According to PBEsol, Hf₂Nb₃SiCN₃ (Imm2) has a density of 9.760 g/cm³, a mean distance to the nearest neighbour of 2.226 Å, a lattice constant a of 3.175 Å, a lattice constant b of 4.613 Å, a lattice constant c of 16.68 Å and a mean distance from the Nb site to its 6 nearest neighbours of 2.311 Å.
At the PET-OMat-S (machine-learned potential) level, scandium indium nitride (ScInN₂) (P6̄m2) shows a bulk modulus of 147 GPa.
According to PET-OMat-S (machine-learned potential), zirconium niobium nitride (ZrNbN₂) (P4/mmm) (remark: without LO-TO splitting) has a highest zone-center phonon of 468 cm⁻¹.
According to PBEsol, Cd₂SeTe (R3m) (remark: without LO-TO splitting) has a highest zone-center phonon of 176 cm⁻¹.